DFT results

SnSiSe<sub>4</sub> (space group P-42c) by HSE06 with spin–orbit coupling → relaxation-time-normalized electrical conductivity of the undoped crystal parallel to the a axis at 600 K 6.7e-05 ×10¹⁸ per Ω m s, undoped electrical conductivity over relaxation time along the c axis at 600 K 7e-05 ×10¹⁸ per Ω m s
Mg<sub>3</sub>Ir<sub>2</sub>Ga<sub>7</sub> (space group C2/c), Mössbauer signal from 193Ir nuclei by r2SCAN → electric quadrupole splitting at the iridium nucleus -0.78 mm/s, principal EFG component V<sub>zz</sub> at the Ir site -4.75 ×10²¹ V/m², Ir-site field-gradient asymmetry parameter 0.64
heidornite (Na<sub>2</sub>Ca<sub>3</sub>B<sub>5</sub>O<sub>8</sub>(SO<sub>4</sub>)<sub>2</sub>(OH)<sub>2</sub>Cl), at 300 K by r2SCAN → 100 × τ<sub>4ph</sub>⁻¹/τ<sub>total</sub>⁻¹ for heat-carrying modes 13, off-diagonal contribution to lattice thermal conductivity in percent 40
SrCoRhAs2 (space group I-4m2) by r²SCAN with spin–orbit coupling → MAE per unit volume -0.32 MJ/m³, magnetic anisotropy energy (MAE) -0.20 meV per magnetic atom
IrS<sub>2</sub> (space group Pnma) by HSE06 with spin–orbit coupling → undoped Seebeck coefficient at 900 K in the density-of-states scattering model -96 μV K⁻¹
a-La–Al–O (20 at.% La, 20 at.% Al and 60 at.% O), Au in an interstitial position by HSE06 (remark: this method missed its lab check; a learned potential made the glass; only 3 of 6 sites gave a value; often inside a band) → standard deviation over sites of the vertical charge transition level above the VBM, charge +2 to +3 0.22 eV
MgNbIr<sub>2</sub> (space group P4/mmm), Mössbauer signal from 193Ir nuclei by r2SCAN → electric quadrupole splitting at the iridium nucleus 1.87 mm/s, principal EFG component V<sub>zz</sub> at the Ir site 12.1 ×10²¹ V/m², Ir-site field-gradient asymmetry parameter 0.00
P-4m2 AlInAs2(001) [zincblende (100)] on I-42d ZnSnAs2(100), fit 3 by HSE06 (remark: not checked against measurements) → valence band offset (AlInAs<sub>2</sub> relative to ZnSnAs<sub>2</sub>) -0.29 eV, conduction band offset (AlInAs<sub>2</sub> relative to ZnSnAs<sub>2</sub>) 0.47 eV
Au<sub>2</sub>F (space group C2), Mössbauer signal from 197Au nuclei by r2SCAN → electric quadrupole splitting at the gold nucleus -1.37 mm/s, principal EFG component V<sub>zz</sub> at the Au site -12.9 ×10²¹ V/m², Au-site field-gradient asymmetry parameter 0.12
FeNi<sub>2</sub>Pt (space group I-4m2) by r2SCAN → principal EFG component V<sub>zz</sub> at the Pt site -0.93 ×10²¹ V/m², Pt-site field-gradient asymmetry parameter 0.00
a-Al<sub>0.7</sub>Nb<sub>0.3</sub>O<sub>1.8</sub> in contact with 4H-SiC by r²SCAN with hybrid band edges (remark: a learned potential made the glass; this method failed a lab check: barrier for electrons) → conduction band offset (Al<sub>0.7</sub>Nb<sub>0.3</sub>O<sub>1.8</sub> relative to 4H-SiC) 0.394 eV
VFeIrAl (space group F-43m) by r²SCAN with spin–orbit coupling → orbital magnetic moment of iron with spins along c 0.036 μ_B, orbital magnetic moment of iridium with spins along c 0.022 μ_B, orbital contribution to the Fe magnetic moment with spins oriented along the a axis 0.026 μ_B, orbital contribution to the Ir magnetic moment with spins oriented along the a axis 0.010 μ_B
full-Heusler Fe<sub>2</sub>NbGa (space group Fm-3m) by r²SCAN with spin–orbit coupling → MAE per unit volume 0.34 MJ/m³, magnetic anisotropy energy (MAE) 0.058 meV per magnetic atom
ScAuGa<sub>5</sub> (space group P4/mmm) by r2SCAN → principal EFG component V<sub>zz</sub> at the Au site 3.23 ×10²¹ V/m², Au-site field-gradient asymmetry parameter 0.00, size of the Au NMR quadrupolar coupling C<sub>Q</sub> 42.7 MHz, highest Au NQR frequency 21.3 MHz
Li<sub>2</sub>Cu<sub>2</sub>PaTe<sub>4</sub> (space group C2/m) by r²SCAN+rVV10 shifted to the HSE06 gap → refractive index for 589 nm light polarised parallel to the b-axis 3.33, RI at 589 nm (close to the ab-plane normal) 3.34, refractive index at 589 nm in a direction 3° from the a axis 4.09
LiAlO<sub>2</sub>(100) with a W(110) overlayer by r²SCAN+rVV10 (remark: this method failed a lab check: a work of adhesion's change between two substrates) → interfacial cleavage energy 1.55 J m-2, effective work of adhesion min(W<sub>sep</sub>, 2γ_metal) 1.55 J m-2, equilibrium contact angle 127 degrees
Ag3HfBr2F6 (space group C2/m) by r2SCAN → Curie temp. 27 K, mean-field ordering temperature 33 K, Curie-Weiss temperature θ<sub>CW</sub> 33 K, spin wave (SW) bandwidth W<sub>SW</sub> 32 meV, spin-wave stiffness 168 meV Å², A<sub>exch</sub> 0.27 pJ/m
MnAuBr<sub>4</sub> (space group P-1) by r²SCAN+U+rVV10 → electron band mass 0.99 m_e
Ni2Pd3Zn (space group Cmmm) by r2SCAN → 3d-projected electron count per Ni site in the occupied bands 8.7, nickel 3d band centre (filled states only, Fermi level at zero) -1.96 eV, 4d-projected electron count per Pd site in the occupied bands 9.5, palladium 4d band centre (filled states only, Fermi level at zero) -3.18 eV, 3d-projected electron count per Zn site in the occupied bands 10, zinc 3d band centre (filled states only, Fermi level at zero) -7.30 eV
a-As<sub>0.13</sub>Sb<sub>0.1</sub>Te<sub>0.77</sub> by r2SCAN → DC dielectric constant 28.425
LiCo<sub>6</sub>Ge<sub>6</sub> (space group P6/mmm) by r2SCAN → net magnetic moment μ 0.1 μ_B/atom
Br$_{6}$NaOsTl (space group P$\bar{3}$1c), 189Os nuclear gamma resonance (NGR) spectrum by r²SCAN+rVV10 → Os isomer shift relative to a ¹⁸⁹Ir source 1.10 mm/s, Os Mössbauer quadrupole coupling constant e²qQ -26.35 mm/s, principal EFG component V<sub>zz</sub> at the Os site -37.0 ×10²¹ V/m², Os-site field-gradient asymmetry parameter 0.00
K<sub>6</sub>Co<sub>3</sub>Cl<sub>14</sub> (space group P1) by r²SCAN+U+rVV10 → mean atomic volume 27 Å3/atom
Ca<sub>6</sub>HfO<sub>8</sub> (space group Fm-3m), Co-for-Hf substitution, in the growth that favours it most by r²SCAN with HSE06 band edges (remark: further charges may be stable) → formation energy at the VBM for charge state +2 -0.89 eV, formation energy at the VBM for charge state +1 -0.53 eV, formation energy at the VBM for charge state 0 0.79 eV, formation energy at the VBM for charge state -1 3.39 eV, formation energy at the VBM for charge state -2 7.16 eV, formation energy at the VBM for charge state -3 12.58 eV
Ti<sub>3</sub>NbMn<sub>8</sub> (space group P3m1) by r2SCAN → energy above the convex hull 1 meV atom⁻¹
Pt3Sb (space group I4/mmm), holes by HSE06 with spin–orbit coupling → thermopower at 900 K for a doping level of 1e+21 cm⁻³ 9 μV K⁻¹
NbO<sub>2</sub> (space group P2<sub>1</sub>/c) by r2SCAN → principal EFG component V<sub>zz</sub> at the Nb site 2.54 ×10²¹ V/m², Nb-site field-gradient asymmetry parameter 0.90, size of the Nb NMR quadrupolar coupling C<sub>Q</sub> 19.7 MHz, highest Nb NQR frequency 3.05 MHz
BiRuSe (space group P2<sub>1</sub>/c), vacant Se site by HSE06 → (0/1+) defect level above the top of the valence band 0.37 eV, donor ionization energy (0/1+) 0.57 eV, acceptor ionization energy (1−/0) 0.38 eV, (1−/0) defect level below the bottom of the conduction band 0.57 eV
Fm-3m HfB12(111) on P-3m1 Mg3Sb2(0001) by r²SCAN+rVV10 (remark: this method failed a lab check: work of separation) → work of separation (WoS) 1.60 J m-2
Ni<sub>2</sub>RhPd (space group P4/mmm) by r²SCAN with spin–orbit coupling → orbital magnetic moment of rhodium with spins along c 0.069 μ_B, orbital magnetic moment of palladium with spins along c 0.034 μ_B, orbital contribution to the Rh magnetic moment with spins oriented along the a axis 0.072 μ_B, orbital contribution to the Pd magnetic moment with spins oriented along the a axis 0.030 μ_B
Y<sub>2</sub>Mo<sub>3</sub>O<sub>12</sub> (space group Pba2), at 300 K by r2SCAN → κ<sub>ph</sub> 1.2 W/(m K), lattice thermal conductivity without isotope scattering 1.2 W/(m K), phonon thermal conductivity for a grain size of 100 nm 1.0 W/(m K), lattice heat diffusivity 0.64 mm²/s, heat-capacity-weighted anharmonic linewidth (% of frequency) 3.6
Sc<sub>3</sub>Au<sub>2</sub>Ga<sub>3</sub> (space group Cmcm), Mössbauer signal from 197Au nuclei by r2SCAN → electric quadrupole splitting at the gold nucleus 2.17 mm/s, principal EFG component V<sub>zz</sub> at the Au site 20.4 ×10²¹ V/m², Au-site field-gradient asymmetry parameter 0.06